Simulation summary

Compound	Symmetry	Case	Method	Remark	Result
zincblende BP	F-43m	phosphorus-site arsenic, neutral defects, 1 × 10²⁰ cm⁻³, 300 K, RTA	HSE06 (partly with r2SCAN force constants) + T-matrix and Boltzmann transport	the same calculation in r2SCAN missed its lab check	frequency up to which the spectral thermal conductivity integrates to 50% of κ_lat 3.6 THz; phonon MFP at 50% thermal conductivity accumulation 700 nm
zincblende GaP	F-43m	gallium-site antimony, q = +2, defect density 1×10²⁰ cm⁻³, RTA at 300 K, without phonon-carrier scattering	PBEsol (partly with r2SCAN force constants) + T-matrix and Boltzmann transport	the same calculation in r2SCAN missed its lab check on dopants that give free carriers; the defect's scattering is probably a little low	frequency up to which the spectral thermal conductivity integrates to 50% of κ_lat 1.6 THz; phonon MFP at 50% thermal conductivity accumulation 550 nm
diamond cubic Si	Fd-3m	As on Si's site, charge +1, no free-carrier scattering, 1e20 defects/cm³, 300 K, relaxation-time approximation	PBEsol (partly with r2SCAN force constants) + T-matrix and Boltzmann transport	the same calculation in r2SCAN missed its lab check on dopants that give free carriers	frequency up to which the spectral thermal conductivity integrates to 50% of κ_lat 1.6 THz; phonon MFP at 50% thermal conductivity accumulation 1300 nm
wurtzite AlN	P6₃mc	N vacancy, q = +3, defect density 1×10²⁰ cm⁻³, RTA at 300 K, without phonon-carrier scattering	r2SCAN + T-matrix and Boltzmann transport	this method missed its lab check on dopants that give free carriers; the defect's scattering is probably a little low; a lower structure may have been missed; this charge state may not be the stable one	frequency up to which the spectral thermal conductivity integrates to 50% of κ_lat 3.1 THz; phonon MFP at 50% thermal conductivity accumulation 590 nm
AlSb	F-43m	P on Al's site, neutral, 1e20 defects/cm³, 300 K, relaxation-time approximation	r2SCAN + T-matrix and Boltzmann transport	this method missed its lab check	frequency up to which the spectral thermal conductivity integrates to 50% of κ_lat 2.0 THz; phonon MFP at 50% thermal conductivity accumulation 130 nm
4H-SiC	-	carbon-site aluminum, 4H structure, defects on C(h) at 1 × 10²⁰ cm⁻³, charge +1, 2 unpaired spins, phonon scattering by carriers excluded, 300 K, BTE-RTA	r2SCAN + T-matrix and Boltzmann transport	this method missed its lab check on dopants that give free carriers; the defect's scattering is probably a little low; leaves out scattering by the defect's spin or reorientation	frequency up to which the spectral thermal conductivity integrates to 50% of κ_lat 2.4 THz; phonon MFP at 50% thermal conductivity accumulation 2400 nm
rocksalt MgO	-	magnesium-site barium, neutral defects, 1 × 10²⁰ cm⁻³, 300 K, RTA	PBEsol (partly with r2SCAN force constants) + T-matrix and Boltzmann transport	the same calculation in r2SCAN missed its lab check	frequency up to which the spectral thermal conductivity integrates to 50% of κ_lat 6.3 THz; phonon MFP at 50% thermal conductivity accumulation 19 nm
β-Si₃N₄	-	silicon-site arsenic, RTA at 300 K, 1×10²⁰ cm⁻³ defects in the -1 charge state, As displaced on relaxation into an interstitial–vacancy-like pair, without phonon–carrier scattering	r2SCAN + T-matrix and Boltzmann transport	this method missed its lab check on dopants that give free carriers; the defect's scattering is probably a little low; may not be converged in the phonon mesh; this method makes the pure crystal's conductivity far too high	frequency up to which the spectral thermal conductivity integrates to 50% of κ_lat 2.7 THz; phonon MFP at 50% thermal conductivity accumulation 410 nm
hexagonal GaN	-	gallium-site cobalt, RTA at 300 K, q = -1, S = 3/2, n_def = 1×10²⁰ cm⁻³, without phonon–carrier scattering	HSE06 (partly with r2SCAN force constants) + T-matrix and Boltzmann transport	the same calculation in r2SCAN missed its lab check on dopants that give free carriers; the defect's scattering is probably a little low; leaves out scattering by the defect's spin or reorientation	frequency up to which the spectral thermal conductivity integrates to 50% of κ_lat 2.8 THz; phonon MFP at 50% thermal conductivity accumulation 540 nm
cubic BAs	F-43m	Sb on B's site, neutral, 1e20 defects/cm³, 300 K, relaxation-time approximation	HSE06 (partly with r2SCAN force constants) + T-matrix and Boltzmann transport	the same calculation in r2SCAN missed its lab check; rough, as its electronic state depends on the k-points; rough, as an atom is too loosely held to be harmonic; the force constants are rough	frequency up to which the spectral thermal conductivity integrates to 50% of κ_lat 4.7 THz; phonon MFP at 50% thermal conductivity accumulation 95 nm
C	Fd-3m	Si on C's site, neutral, 1e20 defects/cm³, 300 K, relaxation-time approximation	HSE06 (partly with r2SCAN force constants) + T-matrix and Boltzmann transport	the same calculation in r2SCAN missed its lab check	frequency up to which the spectral thermal conductivity integrates to 50% of κ_lat 6.3 THz; phonon MFP at 50% thermal conductivity accumulation 1600 nm
bixbyite In2O3	Ia-3	Na on In's site, C2-symmetric In site, neutral, 1e20 defects/cm³, 300 K, relaxation-time approximation	r2SCAN + T-matrix and Boltzmann transport	this method missed its lab check	frequency up to which the spectral thermal conductivity integrates to 50% of κ_lat 1.3 THz; phonon MFP at 50% thermal conductivity accumulation 160 nm
α-Al₂O₃	-	aluminum-site lead, q = +1, defect density 1×10²⁰ cm⁻³, RTA at 300 K, without phonon-carrier scattering	PBEsol (partly with r2SCAN force constants) + T-matrix and Boltzmann transport	the same calculation in r2SCAN missed its lab check on dopants that give free carriers; the defect's scattering is probably a little low; may not be converged in the phonon mesh	frequency up to which the spectral thermal conductivity integrates to 50% of κ_lat 5.5 THz; phonon MFP at 50% thermal conductivity accumulation 24 nm
zinc-blende GaAs	F-43m	Te on As's site, charge +1, no free-carrier scattering, 1e20 defects/cm³, 300 K, relaxation-time approximation	HSE06 (partly with r2SCAN force constants) + T-matrix and Boltzmann transport	the same calculation in r2SCAN missed its lab check on dopants that give free carriers; the defect's scattering is probably a little low	frequency up to which the spectral thermal conductivity integrates to 50% of κ_lat 1.6 THz; phonon MFP at 50% thermal conductivity accumulation 210 nm
wurtzite ZnO	P6₃mc	oxygen-site arsenic, q = -1, defect density 1×10²⁰ cm⁻³, RTA at 300 K, without phonon-carrier scattering	HSE06 (partly with r2SCAN force constants) + T-matrix and Boltzmann transport	the same calculation in r2SCAN missed its lab check on dopants that give free carriers; the defect's scattering is probably a little low	frequency up to which the spectral thermal conductivity integrates to 50% of κ_lat 1.8 THz; phonon MFP at 50% thermal conductivity accumulation 90 nm
Ge-I	-	magnesium substitutional, q = -2, defect density 1×10²⁰ cm⁻³, RTA at 300 K, without phonon-carrier scattering	r2SCAN + T-matrix and Boltzmann transport	this method missed its lab check on dopants that give free carriers	frequency up to which the spectral thermal conductivity integrates to 50% of κ_lat 1.1 THz; phonon MFP at 50% thermal conductivity accumulation 490 nm
ZnInGaO₄	R3m	interstitial lithium atom, ordered cell, defect charge +1, defect density 1e20 cm⁻³, relaxation time approximation at 300 K, scattering by free carriers not included	HSE06 (partly with r2SCAN force constants) + T-matrix and Boltzmann transport	the same calculation in r2SCAN missed its lab check on dopants that give free carriers; the defect's scattering is probably a little low; the real, disordered material conducts heat much less well	frequency up to which the spectral thermal conductivity integrates to 50% of κ_lat 1.6 THz; phonon MFP at 50% thermal conductivity accumulation 230 nm
zincblende InP	F-43m	indium-site molybdenum, RTA at 300 K, q = +1, S = 2/2, n_def = 1×10²⁰ cm⁻³, without phonon–carrier scattering	HSE06 (partly with r2SCAN force constants) + T-matrix and Boltzmann transport	the same calculation in r2SCAN missed its lab check on dopants that give free carriers; the defect's scattering is probably a little low; leaves out scattering by the defect's spin or reorientation	frequency up to which the spectral thermal conductivity integrates to 50% of κ_lat 1.4 THz; phonon MFP at 50% thermal conductivity accumulation 590 nm
monoclinic ZrO2	P21/c	Sn on Zr's site, neutral, 1e20 defects/cm³, 300 K, relaxation-time approximation	HSE06 (partly with r2SCAN force constants) + T-matrix and Boltzmann transport	the same calculation in r2SCAN missed its lab check; the host's anharmonic force constants fit less well than usual	frequency up to which the spectral thermal conductivity integrates to 50% of κ_lat 2.8 THz; phonon MFP at 50% thermal conductivity accumulation 26 nm
beta-Ga2O3	C2/m	Sb on Ga's site, octahedral Ga site, neutral, 1e20 defects/cm³, 300 K, relaxation-time approximation	r2SCAN + T-matrix and Boltzmann transport	this method missed its lab check	frequency up to which the spectral thermal conductivity integrates to 50% of κ_lat 2.3 THz; phonon MFP at 50% thermal conductivity accumulation 49 nm
bromellite (BeO)	-	oxygen-site phosphorus, 1 × 10²⁰ cm⁻³ neutral defects, each with 1 unpaired spin, at 300 K within the RTA	PBEsol (partly with r2SCAN force constants) + T-matrix and Boltzmann transport	the same calculation in r2SCAN missed its lab check; leaves out scattering by the defect's spin or reorientation; the change in the bonds probably reaches beyond the atoms calculated; from a small supercell, whose images affect the defect strongly; rough, as an atom is too loosely held to be harmonic	frequency up to which the spectral thermal conductivity integrates to 50% of κ_lat 10 THz; phonon MFP at 50% thermal conductivity accumulation 32 nm
zincblende AlAs	-	RTA, 300 K	HSE06 (partly with r2SCAN force constants) + Boltzmann transport (3- and 4-phonon and isotope scattering)	-	frequency up to which the spectral thermal conductivity integrates to 10% of κ_lat 0.97 THz; frequency up to which the spectral thermal conductivity integrates to 50% of κ_lat 2.5 THz; frequency up to which the spectral thermal conductivity integrates to 90% of κ_lat 3.8 THz
zinc-blende GeSi	F-43m	interstitial H, ordered model, charge +1, no free-carrier scattering, 1e20 defects/cm³, 300 K, relaxation-time approximation	HSE06 (partly with r2SCAN force constants) + T-matrix and Boltzmann transport	the same calculation in r2SCAN missed its lab check on dopants that give free carriers; the real, disordered material conducts heat much less well; rough, as an atom is too loosely held to be harmonic	frequency up to which the spectral thermal conductivity integrates to 50% of κ_lat 1.7 THz; phonon MFP at 50% thermal conductivity accumulation 1100 nm